Simulation summary

r2SCAN predicts that an O atom (bonded to 2 Ga and 1 Zn; 3.84 Å from the defect) at an O vacancy (charge 0; the missing O was bonded to 1 In, 1 Ga and 1 Zn; nearest metals In at 1.7 Å, Ga at 1.7 Å, Zn at 2.4 Å, Ga at 3.0 Å and Zn at 3.7 Å) in low-density a-InGaZnO4 model with ρ = 4.75 g·cm⁻³ (remark: such values missed their lab check; a learned potential made the glass) has a quadrupole coupling C_Q of ¹⁷O of 4.81 MHz and a field-gradient asymmetry η of 0.26.